DFT results

formula	space group	case	method	remark	result
Ag2SiS3	Cmc21	bands: hse06, direction: fastest, kelvin: 300, field: 100, length: 50	ensemble Monte Carlo (on r2SCAN's valleys corrected by HSE06)	-	average electron velocity over the first 50 nm at 100 kV/cm 1.99 10⁷ cm/s; μ_e along the field (Monte Carlo) 390 cm²/(V s)
In5AsP4	I-4, no. 82	bands: hse06, direction: fastest, kelvin: 300, field: 100, length: 50, height: 0.57	ensemble Monte Carlo (on r2SCAN's valleys corrected by HSE06, with an input set by hand)	with an input chosen by hand	average electron velocity over the first 50 nm at 100 kV/cm 5.36 10⁷ cm/s; μ_e along the field (Monte Carlo) 6200 cm²/(V s)
CdZn3Se4	I-42m, no. 121	bands: hse06, direction: fastest, kelvin: 300, field: 100, length: 50	ensemble Monte Carlo (on r2SCAN's valleys corrected by HSE06)	-	average electron velocity over the first 50 nm at 100 kV/cm 3.56 10⁷ cm/s; μ_e along the field (Monte Carlo) 920 cm²/(V s)
CuHgCdAlTe4	I-4, no. 82	bands: hse06, direction: fastest, kelvin: 300, field: 100, length: 50	ensemble Monte Carlo (on r2SCAN's valleys corrected by HSE06)	-	average electron velocity over the first 50 nm at 100 kV/cm 4.04 10⁷ cm/s; μ_e along the field (Monte Carlo) 1500 cm²/(V s)
CuCd2GaTe4	I-4, no. 82	bands: hse06, direction: fastest, kelvin: 300, field: 100, length: 50	ensemble Monte Carlo (on r2SCAN's valleys corrected by HSE06)	-	average electron velocity over the first 50 nm at 100 kV/cm 3.57 10⁷ cm/s; μ_e along the field (Monte Carlo) 2300 cm²/(V s)
Li2MgSe2	P3m1, no. 156	bands: hse06, direction: fastest, kelvin: 300, field: 100, length: 50	ensemble Monte Carlo (on r2SCAN's valleys corrected by HSE06)	with the atoms held under strain	average electron velocity over the first 50 nm at 100 kV/cm 1.18 10⁷ cm/s; μ_e along the field (Monte Carlo) 180 cm²/(V s)
MgInAlS4	R3m, no. 160	bands: hse06, direction: fastest, kelvin: 300, field: 100, length: 50	ensemble Monte Carlo (on r2SCAN's valleys corrected by HSE06)	-	average electron velocity over the first 50 nm at 100 kV/cm 1.32 10⁷ cm/s; μ_e along the field (Monte Carlo) 220 cm²/(V s)
Zn4SeS3	Amm2, no. 38	-	ensemble Monte Carlo (on r2SCAN's valleys corrected by HSE06)	-	average electron velocity over the first 50 nm at 100 kV/cm 2.19 10⁷ cm/s; electron drift velocity v_d at E = 100 kV/cm 1.43 10⁷ cm/s
Cd2GeSiAs4	I-4	-	ensemble Monte Carlo (on r2SCAN's valleys corrected by HSE06)	-	average electron velocity over the first 50 nm at 100 kV/cm 5.53 10⁷ cm/s; electron drift velocity v_d at E = 100 kV/cm 0.52 10⁷ cm/s
MgHg2ZnSe4	I-42m, no. 121	bands: hse06, direction: fastest, kelvin: 300, field: 100, length: 50, screening: 0.189	ensemble Monte Carlo (on r2SCAN's valleys corrected by HSE06, with an input set by hand)	with an input chosen by hand	average electron velocity over the first 50 nm at 100 kV/cm 2.43 10⁷ cm/s; μ_e along the field (Monte Carlo) 310 cm²/(V s)
Mg2SiO4	Fd-3m	bands: hse06, direction: fastest, kelvin: 300, field: 100, length: 50	ensemble Monte Carlo (on r2SCAN's valleys corrected by HSE06)	-	average electron velocity over the first 50 nm at 100 kV/cm 1.00 10⁷ cm/s; μ_e along the field (Monte Carlo) 250 cm²/(V s)
InGaSe3	Cmc21	bands: hse06, direction: fastest, kelvin: 300, field: 100, length: 50	ensemble Monte Carlo (on r2SCAN's valleys corrected by HSE06)	-	average electron velocity over the first 50 nm at 100 kV/cm 1.86 10⁷ cm/s; μ_e along the field (Monte Carlo) 520 cm²/(V s)
chalcopyrite ZnGeAs2	I-42d, no. 122	bands: hse06, direction: fastest, kelvin: 300, field: 100, length: 50	ensemble Monte Carlo (on r2SCAN's valleys corrected by HSE06)	-	average electron velocity over the first 50 nm at 100 kV/cm 3.80 10⁷ cm/s; μ_e along the field (Monte Carlo) 16000 cm²/(V s)
MgZnS2	Pmc21, no. 26	-	ensemble Monte Carlo (on r2SCAN's valleys corrected by HSE06)	-	average electron velocity over the first 50 nm at 100 kV/cm 1.66 10⁷ cm/s; electron drift velocity v_d at E = 100 kV/cm 1.85 10⁷ cm/s
GeSiSe3	C2/m	-	ensemble Monte Carlo (on r2SCAN's valleys corrected by HSE06)	-	average electron velocity over the first 50 nm at 100 kV/cm 1.65 10⁷ cm/s; electron drift velocity v_d at E = 100 kV/cm 1.41 10⁷ cm/s
CuCd2AlTe4	I-42m, no. 121	bands: hse06, direction: fastest, kelvin: 300, field: 100, length: 50	ensemble Monte Carlo (on r2SCAN's valleys corrected by HSE06)	-	average electron velocity over the first 50 nm at 100 kV/cm 3.86 10⁷ cm/s; μ_e along the field (Monte Carlo) 1400 cm²/(V s)